Simulation summary

compound & symmetry & system & theory & result \\
\hline
TaMoAsP & Imm2 & +1.5% uniaxial strain along [100], other dimensions held & r2SCAN & average nearest-neighbour interatomic distance 2.521 Å; shortest Ta nearest-neighbour distance 2.539 Å; maximum distance from Ta to its first-shell neighbors 2.631 Å \\
CoCu₃ & Cmcm & spins up-down-up-down & PBEsol & average nearest-neighbour interatomic distance 2.438 Å \\
Sc₂ZrNiCu₂Al₃ & Amm2 & +2.25% biaxial strain in the (100) plane, other dimensions held & r2SCAN & average nearest-neighbour interatomic distance 2.627 Å; shortest Sc nearest-neighbour distance 2.777 Å; maximum distance from Sc to its first-shell neighbors 3.073 Å \\
antiperovskite Sr₃SnO & Pm3̄m & +3% shear strain between [110] and [001] & r2SCAN & average nearest-neighbour interatomic distance 2.782 Å; shortest Sn nearest-neighbour distance 3.605 Å; maximum distance from Sn to its first-shell neighbors 3.682 Å \\
PbO₂ & Pnma & +3% uniaxial strain along [010], other dimensions held & r2SCAN & average nearest-neighbour interatomic distance 2.209 Å; shortest Pb nearest-neighbour distance 2.203 Å; maximum distance from Pb to its first-shell neighbors 2.356 Å \\
ScAgSe2 & P-421m & on the lattice of TmAgSe2 & PBEsol & average nearest-neighbour interatomic distance 2.688 Å; avg. NN distance at the Sc site (6 neighbors) 2.824 Å \\
Zr₂FePd & P4/mmm & spins 120° spiral & PBEsol & average nearest-neighbour interatomic distance 2.760 Å \\
MgHgTe₂ & Pmn2₁ & +1.5% uniaxial strain along [010], other dimensions held & HSE06 & average nearest-neighbour interatomic distance 2.821 Å; shortest Hg nearest-neighbour distance 2.848 Å; maximum distance from Hg to its first-shell neighbors 2.868 Å \\
Ti₄Pt₂In₅ & P2/m & on the lattice of Hf4Pt2In5 & r2SCAN & average nearest-neighbour interatomic distance 2.783 Å; avg. NN distance at the Ti site (12 neighbors) 3.082 Å \\
HfSe & P6₃/mmc & on the lattice of TiSe & PBEsol & average nearest-neighbour interatomic distance 2.572 Å; avg. NN distance at the Hf site (6 neighbors) 2.572 Å \\
Lu₅SbBi₄ & I4/m & on the lattice of Y5SbBi4 & r2SCAN & average nearest-neighbour interatomic distance 3.129 Å; avg. NN distance at the Lu site (6 neighbors) 3.149 Å \\
Sb5GaP5As & Pmm2 & on the lattice of In5GaP5As & r2SCAN & average nearest-neighbour interatomic distance 2.504 Å; avg. NN distance at the Sb site (4 neighbors) 2.595 Å \\